Calculated properties

Formula & System & Theory & Remark & Result \\
\hline
Ga dangling bond with three N back-bonds plus an added Cl atom near the interface between SiO$_{2}$ and GaN(1$\bar{1}$00) & 0.6 Å from interface 1 on the GaN side & HISS & one site in one model; the site was built around H, so may be tight; a lower structure may be missing; the passivant also bonds to other atoms; its depth differs with its charge; not checked against measurements & binding energy (BE) relative to gas-phase atomic Cl (E$_{F}$ − E$_{VBM}$ = 0 in GaN, positive means bound) 0.86 eV \\
O vacancy plus Cl close to the interface between amorphous Al$_{2}$O$_{3}$ and a MoS$_{2}$ monolayer & 1.5 angstroms inside the Al$_{2}$O$_{3}$ (amorphous) from interface 1 & r²SCAN+rVV10 & one site in one model; includes a wider rearrangement of the stack; a lower structure may be missing; not checked against measurements & Cl binding energy vs. the free atom, positive when bound, E$_{F}$ at the 1L-MoS$_{2}$ VBM 2.41 eV; passivation energy relative to a free Cl atom (positive for binding), mid-gap Fermi level of monolayer MoS$_{2}$ 3.27 eV; binding energy (positive if bound) relative to a free Cl atom, Fermi level at the CBM of monolayer MoS$_{2}$ 4.14 eV \\
Cl-decorated regular C-C bond near the interface of SiO$_{2}$ on polar 4H-SiC faces, model 4 & interface 1 (SiO$_{2}$ on the silicon face, (0001), of 4H-SiC), 1.1 Å into the 4H-SiC & r2SCAN & one site in one model; the passivant doesn't stay bonded at the defect; the defect moves or rebonds away from this site; not checked against measurements & E$_{b}$(Cl) at constant q = 0 (vs. free Cl atom, E$_{b}$ > 0 means bound) 0.23 eV; E$_{b}$(Cl) (free-atom reference, E$_{F}$ = E$_{V}$ of 4H-SiC, positive if bound) 1.23 eV \\
SiO$_{2}$ on Si$_{0.5}$Ge$_{0.5}$(001) pseudomorphic to Si & Si dangling bond (backed by two Si and one Ge, a centre of the Pb family) with added Cl near the interface, 0.9 Å from interface 1 on the Si$_{0.5}$Ge$_{0.5}$ side & HSE06 & one site in one model; the site was built around H, so may be tight; a lower structure may be missing; not checked against measurements & E$_{b}$(Cl) at constant q = 0 (vs. free Cl atom, E$_{b}$ > 0 means bound) 3.80 eV; binding energy (BE) relative to gas-phase atomic Cl (E$_{F}$ − E$_{VBM}$ = 0 in Si$_{0.5}$Ge$_{0.5}$, positive means bound) 3.80 eV; binding energy relative to an isolated Cl atom with the Fermi level at midgap of Si$_{0.5}$Ge$_{0.5}$ (positive = bound) 3.74 eV; chlorine binding energy referenced to the isolated atom in the n-type limit (Fermi energy at the CBM of Si$_{0.5}$Ge$_{0.5}$, positive if favorable) 3.37 eV \\